Calculated properties

| Crystal | Space group | Method | Electron density of states mass [m_e] | Effective density of conduction states at 300 K [per cm³] | Distance to the next conduction band [eV] | Hole mass [m_e] | Hole density of states mass [m_e] | Effective density of valence states at 300 K [per cm³] |
|---|---|---|---|---|---|---|---|---|
| C10H14S2 | C2/c | r²SCAN+rVV10 | 1.2 | 3.1e+19 | 0.36 | 2.4 | 3.7 | 1.8e+20 |